First-principles data

Within HISS, MgSiO3 post-perovskite is found to have a lowest optical phonon at the zone centre (negative if imaginary) of 210.8 cm⁻¹.